Within r2SCAN+rVV10 with HSE06 band edges, HfPdSn(100) on PtGeSe(010) is found to have a valence offset (film less substrate) of 0.431 eV and a conduction offset (film less substrate) of 0.114 eV.